GaHF2 + SiH4 → GaH2F + SiH3F (gas-phase ligand exchange) by transition-state theory with Eckart tunneling on r2SCAN-D4//ωB97X-D3(BJ) (remark: not checked against measurements) → log₁₀ of the rate coefficient in cm³ molecule⁻¹ s⁻¹ at 100 °C in the high-pressure limit -15.3, log₁₀ of the rate coefficient in cm³ molecule⁻¹ s⁻¹ at 200 °C in the high-pressure limit -14.8, log₁₀ of the rate coefficient in cm³ molecule⁻¹ s⁻¹ at 300 °C in the high-pressure limit -14.4, log₁₀ of the rate coefficient in cm³ molecule⁻¹ s⁻¹ at 400 °C in the high-pressure limit -14.1
monoclinic gallium(III) oxide, Mg substituting for Ga neighboring interstitial Ga (Mg_Ga–Ga_i), charge +1, spin 1/2, on the Ga site with 6 O at a mean 2.00 Å, about C1 symmetry, nucleus: Ga with 4 O at 1.82 to 2.21 Å and 1 Ga at 2.48 Å, part of the defect and with the most spin by DD-PBE0 on HSE06 geometries (remark: this charge is never the stable one; the isotropic part lacks core polarization) → isotropic hyperfine parameter a(⁶⁹Ga) 2335 MHz, ⁶⁹Ga anisotropic hyperfine parameter b (A∥ = a + 2b) 77.7 MHz
one platinum atom incorporated on the aluminum sublattice in the outermost plane of the aluminum-terminated (100) face of NiAl by r2SCAN+rVV10 on rescaled rev-vdW-DF2 geometries (remark: the same calculation in rev-vdW-DF2 missed its lab check on pure metals; the clean slab may be magnetic) → ΔE_sub (Pt from Pt(s), Al to Al(s)) -0.79 eV
(0001) surface of β-Si3N4 bearing 6.0 NH2 and 6.0 NH per square nanometer, band of the skeletal bend at C bonded to Mo and O (mixed with the skeletal bend at Mo bonded to five C and N; one mode per cell) at the reacting site after the step Mo(CO)6 → Mo(CO)5* + CO, 1.5 nm² cell by PBEsol (remark: not checked against measurements; the product may have lower forms) → I_IR per cell (E ⊥ surface) 0.1 km/mol
amorphous InGaO_x (In/Ga = 1/5), Ga atom (bonded to 4 O; to 5 O without the defect; 2.16 Å from the defect) at an O vacancy holding one H (charge +1; as H on metal; the missing O was bonded to 3 Ga; nearest metals Ga at 1.8 Å, Ga at 1.9 Å, Ga at 2.2 Å, Ga at 3.6 Å and Ga at 3.8 Å) by LAK on r2SCAN geometries (remark: such values missed their lab check; a learned potential made the glass) → ⁷¹Ga quadrupole coupling C_Q (eQV_zz/h) 12.3 MHz
adsorbed MeCpPtMe3 on an adsorbate-free Ti(0001) surface, coverage 0.84 per nm², intact by r2SCAN+rVV10 (remark: partly dissociated, with a bond stretched by over 18%; the slab's magnetism is unchecked; the slab's magnetism is probably much exaggerated; at best metastable, as a reacted form is lower in r2SCAN+rVV10) → ΔΦ -0.70 eV, absolute net spin population of the adsorbate from Hirshfeld analysis 0.70 μB
α-aluminum oxide (R-3c), Cl substituting for O neighboring Si substituting for Al (ClO–SiAl), in its lowest form at each charge by DD-r2SCAN (remark: not checked against measurements) → charge-state transition level (-/0) referenced to the VBM 8.46 eV, shift per unit pressure of the (0/-1) defect level measured from the valence band edge, E_T − E_V 22 meV/GPa, pressure dependence of the (0/-1) level depth below E_C, d(E_C − E_T)/dP 29 meV/GPa
amorphous GaZnO_x (Ga/Zn = 2/1), O atom (bonded to 1 Ga and 3 Zn; 3.76 Å from the defect) at interstitial H (charge -1; as H on metal; nearest metals Ga at 1.5 Å, Ga at 3.3 Å, Zn at 3.3 Å, Ga at 3.3 Å and Ga at 3.4 Å) by r²SCAN (remark: not checked against measurements; a learned potential made the glass; usually not the lowest form at this charge; includes a lasting rearrangement of the glass; without the cell's charged background, about 0.2 eV higher per unit of positive charge; with the core hole its sign may differ) → initial-state O 1s core-level shift (CLS) from the mean O binding energy in the defect-free film 0.03 eV, initial-state O 1s core-level binding energy shift relative to the same atom in the defect-free structure 0.20 eV
dissociation of adsorbed Si3H8 into SiH3SiHSiH3* and H* on Si-terminated Mo5Si3(110) by rev-vdW-DF2 (remark: this method missed its lab check; it probably has a faster way to split; a reactant or product has no intact minimum) → energy of the activated complex relative to the reactant in the gas phase -1.07 eV
amorphous In-Ga-Zn oxide (In:Ga:Zn = 1:1:2), Zn atom (neighbours O at 1.90, 1.95 and 2.08 Å; H at 1.61 Å; nearest metal In at 3.21 Å; 1.61 Å from the defect) at interstitial H (charge -1; as H on metal; nearest metals Zn at 1.6 Å, Ga at 1.8 Å, Zn at 2.9 Å, Ga at 3.0 Å and Ga at 3.3 Å) by r²SCAN (remark: not checked against measurements; a learned potential made the glass; usually not the lowest form at this charge; includes a lasting rearrangement of the glass; without the cell's charged background, about 0.2 eV higher per unit of positive charge; with the core hole its sign may differ) → initial-state Zn 1s core-level shift (CLS) from the mean Zn binding energy in the defect-free film -0.23 eV, initial-state Zn 1s core-level binding energy shift relative to the same atom in the defect-free structure -0.62 eV
amorphous Si46N32C26H28 (SiCN:H, [H] = 21 at.%), reaction Si-N + HCl → Si-Cl + H-N of one molecule with one Si-N bond, at one 1.79 Å bond picked for a low product, with the attacked Si bonded to 1 H and 3 N, and the leaving N to 3 Si at angles of 89° and 120° to the bond by PBE0-D3(BJ) on r2SCAN+rVV10 geometries (remark: barely checked against measurements; the glass is a bond-switching model; this glass's gap and easiest reactions may be those of defects; probably about 0.2 eV too low, to judge by coupled cluster on molecules; the highest of 2 saddles) → TS energy (relative to the isolated molecule and bare glass) 0.66 eV, activation barrier ΔE‡ referenced to the molecule's most stable precursor state at the bond 1.26 eV
monoclinic hafnia (P21/c), N substituting for O neighboring S substituting for O (NO–SO), in its lowest form at each charge by HSE06 (remark: not checked against measurements) → algebraically smallest eigenvalue of P_ij, the elastic dipole tensor, in the -1 charge state with E_F at the valence-band edge (positive if the crystal expands) -1.1 eV, elastic dipole tensor, middle principal component, q = -1, E_F at VBM, positive if the defect expands the lattice 11.7 eV, P_1 in the -1 charge state for E_F = E_v (elastic dipole principal values ordered P_1 ≥ P_2 ≥ P_3, positive for dilatation of the crystal) 24.7 eV